Calculated properties

## hexagonal GaN, substitutional Rh impurity at the Ga site (Rh_Ga), charge 0, spin 1, about C3v symmetry, nucleus: Ga with 4 N at 1.94 to 1.95 Å, 6.39 Å from the atom with the most spin, mean of 6 alike
PBEsol on HSE06 geometries results
⁶⁹Ga quadrupolar coupling constant C_Q: 2.89 MHz
local spin population from Voronoi analysis: 0.002 electrons